Computed values

orthorhombic MgTbNi in Cmcm, No. 63, (001)-oriented surface, d_slab = 9.8 Å
functional: DFT (PBEsol)
⟨d_NN⟩: 2.612 Å
vertical distance between the film's topmost and bottommost nuclei: 8.149 Å
shortest interatomic distance: 2.428 Å